Calculated properties

We ran DFT-LDA on Ir12Co2Ru in I4/m and found that its density of states within about 0.4 eV of the Fermi level is 1.107 states/eV per atom, its spin polarisation near the Fermi level is -2.30 % and its largest spin moment on one atom is 0.960 μB.

When RhNiPt2Al4 in Imm2 (-2.4% uniaxial strain along [010]) is calculated with SG4, the density of states within about 0.4 eV of the Fermi level is 0.428 states/eV per atom.